PBE0-D3(BJ)//ωB97X-D3(BJ) gives the electron-attachment-induced cleavage of vapor-phase HfHF3 into neutral HfF3 and the atomic hydrogen anion (remark: not checked against measurements) a thermochemical threshold energy at 0 K of 2.68 eV.

r2SCAN-D4//ωB97X-D3(BJ) gives the gas-phase dissociative ionization e⁻ + BuPO3H2 → CH3CHCH2CH2P(O)(OH)2 + H⁺ + 2 e⁻ (parent molecule: butylphosphonic acid) (remark: not checked against measurements) a thermochemical threshold energy at 0 K of 17.53 eV.

B2GP-PLYP-D3(BJ)//ωB97X-D3(BJ) predicts that the gas-phase ion-pair formation e⁻ + InMe2(OSiMe3) → InMe(OSiMe3)⁺ + CH3⁻ + e⁻ (remark: not checked against measurements) has a thermochemical threshold energy at 0 K of 9.02 eV.

PBE0-D3(BJ)//ωB97X-D3(BJ) predicts that the gas-phase dissociative ionization e⁻ + H2CN → HCN⁺ + H + 2 e⁻ (parent molecule: methaniminyl radical) (remark: not checked against measurements) has a thermochemical threshold energy at 0 K of 14.71 eV.

CCSD(T)//ωB97X-D3(BJ) predicts that the gas-phase ion-pair formation e⁻ + GaMe(vinyl) → Ga(vinyl)⁺ + CH3⁻ + e⁻ (remark: not checked against measurements) has a thermochemical threshold energy at 0 K of 9.27 eV.

PBE0-D3(BJ)//ωB97X-D3(BJ) predicts that the gas-phase dissociative ionization e⁻ + SnF2(OH) → SnF2⁺ + OH + 2 e⁻ (remark: not checked against measurements) has a thermochemical threshold energy at 0 K of 12.54 eV.

ωB97M-V//ωB97X-D3(BJ) gives the gas-phase ion-pair formation e⁻ + Si(NH2)(OMe)2 → Si(NH2)(OMe)⁺ + OCH3⁻ + e⁻ (remark: not checked against measurements) a thermochemical threshold energy at 0 K of 9.51 eV.

ωB97M-V//ωB97X-D3(BJ) predicts that electron-induced dipolar dissociation (DD) of an isolated Al(NH3) molecule into [NH3]⁺ and Al⁻ (remark: not checked against measurements; a structure keeps a stray imaginary mode) has a thermochemical threshold energy at 0 K of 10.25 eV.

CCSD(T)//ωB97X-D3(BJ) predicts that the gas-phase dissociative electron attachment e⁻ + WO(OMe)2 → W(OMe)2 + O⁻ (remark: not checked against measurements; a ground state's spin is unsure) has a thermochemical threshold energy at 0 K of 6.07 eV.

r2SCAN-D4//ωB97X-D3(BJ) gives the gas-phase ion-pair formation e⁻ + MgF(OH) → MgF⁺ + OH⁻ + e⁻ (remark: not checked against measurements) a thermochemical threshold energy at 0 K of 10.72 eV.

PBE0-D3(BJ)//ωB97X-D3(BJ) predicts that the reaction CoCl(OH)(g) + e⁻ → CoCl(g) + OH⁻(g) (remark: not checked against measurements) has a thermochemical threshold energy at 0 K of 2.48 eV.

B2GP-PLYP-D3(BJ)//ωB97X-D3(BJ) gives the gas-phase dissociative electron attachment e⁻ + BH3(NMe3) → BH2(NMe3) + H⁻ (remark: not checked against measurements) a thermochemical threshold energy at 0 K of 3.76 eV.

r2SCAN-D4//ωB97X-D3(BJ) predicts that the gas-phase ion-pair formation e⁻ + Mo(NtBu)2(OH)2 → Mo(NtBu)(OH)2⁻ + NtBu⁺ (rearranged) + e⁻ (remark: not checked against measurements) has a thermochemical threshold energy at 0 K of 9.73 eV.

ωB97M-V//ωB97X-D3(BJ) predicts that the gas-phase dissociative electron attachment e⁻ + BMe(OH)2 → B(OH)2⁻ + CH3 (remark: not checked against measurements) has a thermochemical threshold energy at 0 K of 4.00 eV.

PBE0-D3(BJ)//ωB97X-D3(BJ) gives the gas-phase dissociative ionization e⁻ + MoMeF4 → MoMeF3⁺ + F + 2 e⁻ (remark: not checked against measurements) a thermochemical threshold energy at 0 K of 12.74 eV.

B2GP-PLYP-D3(BJ)//ωB97X-D3(BJ) gives the gas-phase dissociative ionization e⁻ + NbOCl2 → NbCl2⁺ + O + 2 e⁻ (remark: not checked against measurements) a thermochemical threshold energy at 0 K of 15.55 eV.

r2SCAN-D4//ωB97X-D3(BJ) predicts that the gas-phase ion-pair formation e⁻ + SiMe2(NC4H8) → SiMe2⁻ + NC4H8⁺ (rearranged) + e⁻ (ligand: pyrrolidino) (remark: not checked against measurements) has a thermochemical threshold energy at 0 K of 7.67 eV.

CCSD(T)//ωB97X-D3(BJ) predicts that the ionizing electron–Mo(CO)2(N2) collision producing Mo(CO)2 + N2⁺ + 2e in the gas phase (remark: not checked against measurements; some of this molecule's thresholds have a large triples correction; a ground state's spin is unsure) has a thermochemical threshold energy at 0 K of 16.80 eV.

r2SCAN-D4//ωB97X-D3(BJ) predicts that dissociative electron ionisation of an isolated SiF2(NH2) molecule into SiF2⁺, neutral NH2 and 2 outgoing electrons (remark: not checked against measurements) has a thermochemical threshold energy at 0 K of 13.18 eV.

r2SCAN-D4//ωB97X-D3(BJ) predicts that the gas-phase dissociative electron attachment e⁻ + SiCl4(NHMe2) → SiCl4⁻ + HNMe2 (remark: not checked against measurements) has a thermochemical threshold energy at 0 K of -0.69 eV.

ωB97M-V//ωB97X-D3(BJ) gives the gas-phase electron-impact dissociative ionization CCl2Br + e⁻ → Br⁺ + CCl2 + 2e⁻ (remark: not checked against measurements) a thermochemical threshold energy at 0 K of 13.82 eV.

B2GP-PLYP-D3(BJ)//ωB97X-D3(BJ) gives the gas-phase dissociative electron attachment e⁻ + NbO(OMe)3 → NbO(OMe)2 + OCH3⁻ (remark: not checked against measurements) a thermochemical threshold energy at 0 K of 3.19 eV.

ωB97M-V//ωB97X-D3(BJ) predicts that the gas-phase dissociative electron attachment e⁻ + InMe(NEt2) → In(NEt2)⁻ + CH3 (remark: not checked against measurements) has a thermochemical threshold energy at 0 K of 0.73 eV.

ωB97M-V//ωB97X-D3(BJ) gives the gas-phase dissociative ionization e⁻ + CoCp(CO)(PH3) → Co(CO)(PH3)⁺ + Cp + 2 e⁻ (remark: not checked against measurements) a thermochemical threshold energy at 0 K of 9.12 eV.

PBE0-D3(BJ)//ωB97X-D3(BJ) gives loss of neutral Pt(OAc) on electron ionization of gaseous Pt(OAc)2 to leave a rearranged OAc⁺ cation and 2 free electrons (remark: not checked against measurements) a thermochemical threshold energy at 0 K of 12.54 eV.

ωB97M-V//ωB97X-D3(BJ) predicts that the gas-phase dissociative electron attachment e⁻ + IrF2Cl → IrFCl⁻ + F (remark: not checked against measurements) has a thermochemical threshold energy at 0 K of 0.49 eV.

PBE0-D3(BJ)//ωB97X-D3(BJ) predicts that the gas-phase dissociative ionization e⁻ + Si(nPr)Cl → Si(nPr) + Cl⁺ + 2 e⁻ (remark: not checked against measurements) has a thermochemical threshold energy at 0 K of 17.45 eV.

r2SCAN-D4//ωB97X-D3(BJ) predicts that the gas-phase ion-pair formation e⁻ + Sn(OtBu)3 → Sn(OtBu)2⁻ + OtBu⁺ (rearranged) + e⁻ (remark: not checked against measurements) has a thermochemical threshold energy at 0 K of 6.66 eV.

CCSD(T)//ωB97X-D3(BJ) gives F⁻ formation from gaseous SiF2(OH)2 by electron-induced ion-pair dissociation, leaving SiF(OH)2⁺ (remark: not checked against measurements) a thermochemical threshold energy at 0 K of 11.18 eV.

r2SCAN-D4//ωB97X-D3(BJ) gives the gas-phase dissociative ionization e⁻ + PbCl3 → PbCl2⁺ + Cl + 2 e⁻ (remark: not checked against measurements) a thermochemical threshold energy at 0 K of 11.11 eV.

r2SCAN-D4//ωB97X-D3(BJ) gives the gas-phase dissociative ionization e⁻ + RuMe(CO)2 → Ru(CO)2⁺ + CH3 + 2 e⁻ (remark: not checked against measurements) a thermochemical threshold energy at 0 K of 9.74 eV.

B2GP-PLYP-D3(BJ)//ωB97X-D3(BJ) predicts that the gas-phase dissociative electron attachment e⁻ + AlEt2Cl → AlEt2 + Cl⁻ (remark: not checked against measurements) has a thermochemical threshold energy at 0 K of 1.71 eV.